Simulation summary

r2SCAN on r2SCAN+rVV10 geometries run on slab model of the monoclinic ZrO2 (111) surface (P21/c, free-standing, 6 cation layers), bare, doped with 1 La for Zr and 1 interstitial H per 49 Å² cell, dopants in the second cation layer (remark: the same calculation in r2SCAN+rVV10 missed its lab check) finished: segregation energy from the film's middle (negative if favorable) = -0.842 eV per La
r2SCAN on r2SCAN+rVV10 geometries run on polar o-phase (Pca21) HfO2 (111) film with 6 layers of metal ions and vacuum on both sides, polar axis c, with 1 × (OH⁻ added on the positive face and H⁺ added on the negative face), doped with 2 La for Hf and 1 O vacancy per 45 Å² cell, dopants in the outermost cation layer at the polarization's negative face (remark: the same calculation in r2SCAN+rVV10 missed its lab check; includes a lasting rearrangement of the host) finished: segregation energy from the film's middle (negative if favorable) = -1.099 eV per La